crystal	symmetry	method	result
TlPuHF6	P1, No. 1	DFT (r2SCAN)	shortest H–F distance 1.09 Å; shortest Pu–F distance 2.12 Å; shortest Tl–F distance 2.67 Å
CaScBi	I4/mmm, No. 139	r2SCAN+rVV10	shortest Sc–Bi distance 3.14 Å; shortest Ca–Bi distance 3.27 Å
Y3RhSi3	C2/m, No. 12	DFT (r2SCAN)	shortest Rh–Si distance 2.43 Å; minimum Si–Si interatomic distance 2.52 Å; shortest Y–Si distance 2.91 Å
La8CoPd2	C2/m, No. 12	DFT (r2SCAN)	shortest La–Co distance 2.65 Å; shortest La–Pd distance 3.01 Å
gamma-eucryptite (LiAlSiO4)	-	DFT (r2SCAN)	shortest Si–O distance 1.62 Å; shortest Al–O distance 1.73 Å; shortest Li–O distance 1.94 Å
La2P4O13	C222_1, No. 20	DFT (r2SCAN)	shortest P–O distance 1.49 Å; shortest La–O distance 2.37 Å
Cs3LaBi2Te6	C2/m, No. 12	r2SCAN+rVV10	shortest Bi–Te distance 3.17 Å; shortest La–Te distance 3.24 Å; shortest Cs–Te distance 3.76 Å
Ni15IrZn4	P4/mmm	DFT (r2SCAN)	shortest Ni–Zn distance 2.48 Å; minimum Ni–Ni interatomic distance 2.49 Å; shortest Ni–Ir distance 2.52 Å